DFT results

formula & space group & method & remark & highest Γ-point phonon frequency [cm^-1] \\
\hline
MgZr2Ti & P4/mmm & HSE06 & without LO-TO splitting & 260 \\
Al1 In1 Se3 & C2/m & r2SCAN+D3(BJ) & without LO-TO splitting & 390 \\